| Formula | System | Method | Density of states within about 0.2 eV of the Fermi level [states/eV per atom] |
|---|---|---|---|
| ScHf3Pt2 | thin (110)-oriented layer, around 8 Å in thickness, indices relative to the ordered structure's axes | rev-vdW-DF2 | 0.950 |